First-principles data

* TaMnGa2 in P4/mmm, No. 123: PBEsol+DMFT highest long-lived on-site d-electron moment in the paramagnetic (PM) phase 3.092 μB, maximum instantaneous local moment of a d shell 3.336 μB
* Ag8In in I4/mmm, (100) surface, 13.0 Å film: r²SCAN (remark: doubtful) work function Φ 4.12 eV
* Sn2PtS6 in R-3, No. 148, atomically thin sheet, layer count 2: r2SCAN+rVV10 electron affinity (EA) 4.70 eV
* magnesium acetylide (MgC2) in P42/mnm, No. 136, (100)-oriented surface, 3.9 Å slab: HISS electron affinity (EA) 2.83 eV
* ilmenite-type ZnSiO3 in R-3, Co substituting for Zn, 1 in 8: r2SCAN+rVV10 computed widest band gap in the vicinity of the Fermi level 1.922 eV, computed E_gap (HOMO-LUMO) 1.922 eV
* Li2IrSi3 in P63/mmc, (10-10) surface, 4.3 Å film: r2SCAN+SOC work function Φ 4.04 eV
* ScPt2Sn in P63/mmc, Ga substituting for Sn, 1 in 8: r2SCAN+SOC energy of substitution -0.28 eV
* Sn3Ge7Si2 in P3m1, neutral Ge vacancy (site 2 of 7), 36-atom cell: r²SCAN mean outward relaxation of the nearest neighbours around the defect -0.320 Å, largest displacement of a host atom 0.573 Å
* In4Ga3P2As5 in Cm, No. 8: r²SCAN computed E_gap (HOMO-LUMO) 0.146 eV
* Ir2CoNi in I-4m2, No. 119: PBEsol+DMFT highest long-lived on-site d-electron moment in the paramagnetic (PM) phase 0.386 μB, maximum instantaneous local moment of a d shell 1.529 μB, effective mass enhancement 1.405
* orthorhombic ruthenium diboride, point defect Ga_Ru, 1 of 8 replaced: r2SCAN+SOC mean density of states in a window of roughly ±0.4 eV centred on E_F 0.257 states/eV per atom
* Cu2In2Sb (010) surface in C2/m, No. 12, 11.5 Å slab: HSE (remark: doubtful: it includes the strain energy of another functional's geometry) E_surf 0.63 J/m2
* Pd8InAl2 (100) surface in C2/m, No. 12, 19.3 Å slab: GGA-PBEsol E_surf 1.88 J/m2
* RuSn2 in I4/mcm, Rh substituting for Ru, 1 in 8: r²SCAN a 6.387 Å, c lattice constant 5.762 Å, ⟨d⟩ from the doped site to its 10 NNs 2.818 Å, relative change in volume per atom 0.051 %
* Pt5Se9Te in P1, No. 1, point defect Bi_Pt (site 5 of 5), 1 of 10 replaced: r²SCAN mean density of states in a window of roughly ±0.4 eV centred on E_F 0.205 states/eV per atom
* TlScO2 in Ima2, No. 46: sX-LDA computed energy band gap 3.21 eV
* Sc4TiN4 (100) surface in I4/m, No. 87, 7.0 Å slab: HISS mean density of states in a window of roughly ±0.2 eV centred on E_F 0.338 states/eV per atom
* Pt2PdB (100) surface in Cmcm, No. 63, 8.4 Å slab: mBEEF (remark: doubtful: it includes the strain energy of another functional's geometry) E_surf 1.64 J/m2
* SnGe6Si in Amm2, No. 38, point defect Si_Ge× (site 2 of 4), 32-atom supercell, elemental reference states: LDA (remark: doubtful: it includes the strain energy of another functional's geometry) formation energy E_f 0.07 eV
* FeCo3Pd3 (010) surface in Imm2, No. 44, 7.1 Å slab: PET-OMat-S (machine-learned potential) E_surf 1.96 J/m2
* FeNi7 in I4/mmm, No. 139, point defect V_Fe×, 32 atoms/cell: r²SCAN mean outward relaxation of the nearest neighbours around the defect -0.027 Å, largest displacement of a host atom 0.038 Å
* CaPdAgZn (11-20) surface in R3m, No. 160, 8.8 Å slab: LDA work function Φ 4.11 eV
* gallium(III) selenide (Ga2Se3) in I41md, No. 109, point defect Cl_Se (3-fold site), 1 of 24 replaced: MACE-MPA-0+D3(BJ) (machine-learned potential) energy of substitution -0.60 eV
* RuFeIr4 in Pmmm, No. 47, point defect V_Fe×, 36 atoms/cell: HSE mean density of states in a window of roughly ±0.4 eV centred on E_F 0.700 states/eV per atom, near-E_F spin polarization -5.15 %, total spin moment per cell 15.21 μB, largest on-site spin moment 3.550 μB